Simulation summary

Bi₂SF₄ (No. 36) | r²SCAN+rVV10 | E_f -2.1 eV/atom